Calculated properties

According to PBEsol on HSE06 geometries, the Ti_{Hf}-Ba_{Hf} complex in monoclinic HfO2 (q = -1, S = 1/2, approximately C1 symmetry) (remark: this charge is never the stable one) has a net unpaired spin on all barium atoms combined of 0.01 electrons, a net unpaired spin on all hafnium atoms combined of -0.01 electrons, a net unpaired spin on all oxygen atoms combined of 0.99 electrons and a net unpaired spin on all titanium atoms combined of 0.00 electrons.

According to r2SCAN+rVV10, a surface O atom (bonded to H and Ti, and to Mg of the adsorbate; donating an H bond to O; 0.3 Å below the adsorbate-free surface's top heavy atom; one of 2 alike) beside the adsorbed product of the step O-H* + MgCp2 → O-Mg(C5H5)* + CpH on OH-terminated anatase TiO2(001) (4.7 terminal OH nm⁻²) (surface concentration Γ = 0.78 nm⁻²) (remark: the real surface's full reconstruction is left out; the product may have lower forms) has a r(O-H) of 1.01 angstrom, a r(O-Ti) of 1.85 angstrom, a distance from surface O to the bonded Mg atom of the adsorbate of 2.17 angstrom and a d(H···O) of the donated H-bond of 1.55 angstrom.

According to optB88-vdW on rev-vdW-DF2 geometries, an ordered monolayer of the alcohol C4H10O (R-OH → RO* + H*, R = butyl, H* on a surface anion) on clean alpha-Al2O3 (1-102) (molecules packed at 4.11 per nm², 1 to a cell) (remark: this kind of calculation missed its lab check; such changes were mostly too negative) has a work function shift relative to the uncoated surface, from the vacuum potential step in the absence of band bending of -0.46 eV.

At the PBEsol level, a perfect crystal of hcp Ru ((10-15) planes pulled apart along their normal at 0 K, in-plane lattice constrained, no shear, smallest repeat cell with slip ruled out, positive for tension) shows a normal stress at 13.5% strain of 43.6 GPa, a normal stress at 15% strain of 40.9 GPa, a normal stress at 18% strain of 37.4 GPa and a normal stress at 21% strain of 34.4 GPa.

At the HSE06-D3(BJ) on r2SCAN+rVV10 geometries level, a bilayer of GaSe-type GaInS2 (S-Ga-In-S from the bottom) in AbbA AccA stacking (registry given bottom first, anions in caps) (remark: not checked against measurements) shows an out-of-plane potential difference (top minus bottom, in vacuum) of -810.3 mV.

According to transition-state theory with Eckart tunneling on r2SCAN-D4//ωB97X-D3(BJ), the gas-phase abstraction ScCp2Cl + CH3 → ScCp2 + CH3Cl (remark: not checked against measurements) has a log10(k∞/cm³ molecule⁻¹ s⁻¹) at 100 °C of -30.5, a log10(k∞/cm³ molecule⁻¹ s⁻¹) at 200 °C of -26.0, a log10(k∞/cm³ molecule⁻¹ s⁻¹) at 300 °C of -23.1 and a log10(k∞/cm³ molecule⁻¹ s⁻¹) at 400 °C of -21.2.

At the PBEsol on r2SCAN geometries level, interstitial helium at a coherent (111) twin boundary in Pt [Fm-3m] (remark: not checked against measurements) shows a minimum segregation energy over the fault sites (E_seg < 0 when bound) of -0.473 eV.

At the HSE06 level, V_Ga near the interface of pseudomorphic Al0.25Ga0.75N on GaN(0001) (interface 1: Ga-polar GaN(0001) against Al0.25Ga0.75N, site 3.6 Å into GaN with 4 N neighbours) (remark: one site in one model; this method missed its lab check) shows a vertical CTL from q = -1 to q = -2 with respect to the GaN VBM of 2.41 eV, a structural relaxation energy after vertical charging, q = -1 to q = -2 of 0.60 eV, a vertical CTL from q = -2 to q = -1 with respect to the GaN VBM of 1.28 eV, a structural relaxation energy after vertical charging, q = -2 to q = -1 of 0.54 eV and a ΔQ = (Σ mi ΔR_i²)^½ between charge states -1 and -2 of 1.8 amu^½ Å.

At the optB88-vdW on rev-vdW-DF2 geometries level, an ordered monolayer of the phosphonic acid C11H25O3P (R-PO(OH)2 → RPO3H* + ½ H2, R = undecyl) on Ta(110) (clean surface) (molecules packed at 5.21 per nm², 2 to a cell) (remark: not checked against measurements) shows a grafting energy per molecule from the vapour onto the ungrafted surface (favourable when negative) of -4.33 eV.

At the r2SCAN on HSE06 geometries level, a S_{O} center in HfZrO4 [Pc] (polar orthorhombic phase, Hf and Zr in alternate (001) planes, charge +1, spin 1/2, on the O site with 2 Hf and 1 Zr at a mean 2.11 Å, about C1 symmetry, nucleus: O with 2 Zr at 2.05 to 2.14 Å and 1 Hf at 2.14 Å, 3.02 Å from the atom with the most spin) (remark: this charge is never the stable one; in a test radical the isotropic part was over 25% off the all-electron value) shows an isotropic hyperfine parameter a for ¹⁷O of -6.82 MHz and a ¹⁷O dipolar hyperfine coupling T (A∥ = a_iso + 2T) of -3.18 MHz.

At the HSE06 on r2SCAN+rVV10 geometries level, layered hexagonal phase of AlN containing gallium at 16.7% and yttrium at 16.7% of the cation sites, constrained to stay flat (no applied stress, one SQS realization with cell contents Al32Ga8Y8N48) (remark: not checked against measurements) shows an energy difference from the wurtzite phase, E − E_wurtzite of 257.0 meV per formula unit.

According to RPBE on r2SCAN geometries, an Au_{Ti} center in TiSi [Pnma] (chemical potentials bounded by the elemental phases or spontaneous vacancy formation, competing compounds not considered) (remark: not checked against measurements) has a solution energy of Au under Ti-rich conditions, relative to bulk Au of 3.13 eV and a solution energy of Au under Si-rich conditions, relative to bulk Au of 1.65 eV.

At the LAK with a full core hole on r2SCAN geometries level, an O atom (neighbours Zn at 1.86 Å (which has 4 O), Ga at 1.89 Å (5 O), Ga at 1.92 Å (5 O)) in amorphous gallium zinc oxide with an atomic Ga:Zn ratio of 2:1 (quenched, defect-free, sample ID 5, 1 eV broadening applied, energy calibrant: measured ZnO peak) (remark: such values missed their lab check; a learned potential made the glass) shows an onset energy of the oxygen K-edge NEXAFS spectrum at the 0.25 Mb level of 532.43 eV, a centre of gravity of the oxygen K-edge X-ray absorption spectrum over 528–548 eV of 538.85 eV, an energy of the 1st of 3 peaks in the oxygen K-edge X-ray absorption spectrum of 534.7 eV, a photon energy of O K-edge absorption peak 2 of 3 of 537.2 eV and an O K-edge absorption peak energy (3rd of 3 peaks) of 544.2 eV.

According to harmonic transition-state theory on rev-vdW-DF2, HCl* → Cl* + H* bond scission on Si-terminated PtSi (011), axes labelled b < a < c, pre-covered with 10.1 F nm⁻² (1.58 nm² of surface per periodic cell) (remark: this method missed its lab check on clean surfaces' barriers; the surface itself rearranges; the layer rearranges into a lower form than its reference; an adsorbed state may be short-lived; the layer has a lower arrangement that the search missed; the barrier may be far too high, as the path may not begin at the reactant's lowest pose; counts from the reactant's rearranged layer; the top may be too high, as its layer is in a higher form than the reactant's; may include a further rebuilding of the surface; the saddle is mainly another motion than the bond's breaking) has a 200 °C forward rate constant, log10(k/s⁻¹) of 5.3, a 300 °C forward rate constant, log10(k/s⁻¹) of 6.3 and a 400 °C forward rate constant, log10(k/s⁻¹) of 7.0.

According to r2SCAN+rVV10, a Mo atom (bonded to O and 4 Cl, and to 2 Si and Ti of the surface) of intact adsorbed MoOCl4 on bare (001) surface of C54-TiSi2 (surface concentration Γ = 0.64 nm⁻²) (remark: the thin slab distorts; the surface is metastable, as it has a lower form; partly dissociated, with a bond stretched by over 18%; at best metastable, as a reacted form is lower) has a vertical distance above the highest heavy atom of the adsorbate-free surface of 2.0 angstrom.

At the PBEsol ΔSCF on r2SCAN+rVV10 geometries level, an O atom (in C5H13O2Si; bonded to C and Si; accepting an H bond from O; one of 2 alike) of the adsorbed product of the step O-H* + Si(nPr)(OMe)3 → O-Si(nPr)(OMe)2* + MeOH on α-cristobalite SiO2(101) surface with 4.9 single silanol groups per nm² (surface concentration Γ = 0.61 nm⁻²) (remark: not checked against measurements; the product may have lower forms) shows a core-level O 1s binding-energy shift (relative to O bonded to C and Si in gaseous Si(nPr)(OMe)3) of 0.51 eV.

At the rev-vdW-DF2 level, the reaction Ir(MeCp)(chd)* + O* → Ir(cyclo[C(CH2)CHCHCHCH])(chd)* + OH* on Ir(211) precovered with 7.7 O per nm² (1.82 nm² cell, chd: 1,3-cyclohexadiene) (remark: this method missed its lab check on clean surfaces' barriers; an adsorbate's ring lies on the surface, and has nearly left its metal; an adsorbed state may be short-lived; the barrier may be too low, as DFT didn't follow the whole path) shows an Ea relative to separately adsorbed reactants of 0.78 eV.

At the r2SCAN+rVV10 on rescaled r2SCAN geometries level, one O atom captured by the C monovacancy in VC [Fm-3m] (O coordinated by 6 V, vacancy formation energy included, O from H2O releasing H2, removed C referenced to elemental C) (remark: not checked against measurements; run without spin, though r2SCAN would give the crystal moments) shows a solution energy E_sol excluding zero-point energy of -0.99 eV and an energy of dissolution (r2SCAN ZPVE included) of -1.23 eV.

At the DD-RSH-CAM level, a Pt_{Mo} center in 2H-MoSe2 shows a ZPL position for electron capture by a center of charge 0 of 0.71 eV, a Franck–Condon relaxation energy on electron trapping by the 0 charge state of 0.05 eV, a PL peak position for radiative electron capture by the 0 charge state of 0.67 eV and a 300 K emission peak width (FWHM) for capture of a CBM electron by the 0 charge state of 0.12 eV.

According to r2SCAN on HSE06 geometries, the Li_{i}-Pt_{Si} complex in Si (q = 0, S = 1/2, approximately C1 symmetry) (remark: the ground state is unsure) has a net unpaired spin on all lithium atoms combined of 0.01 electrons, a net unpaired spin on all platinum atoms combined of 0.22 electrons and a net unpaired spin on all silicon atoms combined of 0.77 electrons.

According to rev-vdW-DF2, interstitial O beneath the N-terminated (10-11) surface of ε-TaN (4.8 O/nm² adlayer (4 per cell), weakest-bound atom placed in its most stable position at most 2.15 Å beneath the surface, all others adsorbed) (remark: metastable, as a structure with another adatom moved lies lower) has an O local vibrational mode (LVM) frequency, lowest of three, host frozen of 666 1/cm, a second lowest of the three O normal-mode frequencies in a rigid host of 673 1/cm and a highest of the three vibrational frequencies of O (host atoms fixed) of 693 1/cm.

At the binary-encounter-Bethe (BEB) theory on G0W0 levels//ωB97X-D3(BJ) level, gaseous Sn(OMe)2 (name: dimethoxotin) (remark: not checked against measurements) shows a Maxwellian-averaged ionization rate coefficient at an electron temperature of 2 eV of 4e-16 m³/s, a Maxwellian-averaged ionization rate coefficient at an electron temperature of 3 eV of 3.1e-15 m³/s, a Maxwellian-averaged ionization rate coefficient at an electron temperature of 5 eV of 2e-14 m³/s and a Maxwellian-averaged ionization rate coefficient at an electron temperature of 10 eV of 9.9e-14 m³/s.

According to HSE06+rVV10 on r2SCAN+rVV10 geometries, one Sc atom on a free-standing 1H-WS2 sheet with a WS3 vacancy complex cut from the top side, three S neighbours of the missing W being absent (remark: the same calculation in r2SCAN+rVV10 missed its lab check) has an E_sheet + E_free atom − E_sheet+atom at the most stable site of 6.33 eV, a saddle-point energy for permeation relative to the free atom of -6.07 eV, an energy of the lowest-energy site referenced to the adatom on the pristine sheet of -4.89 eV and an energy difference between the penetration transition state and an adatom on the pristine sheet, positive if the transition state is higher of -4.64 eV.

According to r2SCAN+rVV10 + harmonic transition-state theory on rescaled rev-vdW-DF2 geometries and vibrations, F in-diffusion at the Al-terminated (110) surface of γ-TiAl (indices of the four-atom cell, the most weakly bound atom of an adsorbed layer of 10.2 F atoms/nm² (7 per cell), with the others left on the surface, from its most stable site on the surface to that up to 2.15 Å deep) (remark: not checked against measurements; the slab may have a lower magnetic state; a lower route may have been missed; rough, as the saddle is mainly a motion of other atoms) has a log10 k (k in s⁻¹) at 200 °C of -13.8, a log10 k (k in s⁻¹) at 300 °C of -9.2 and a log10 k (k in s⁻¹) at 400 °C of -6.0.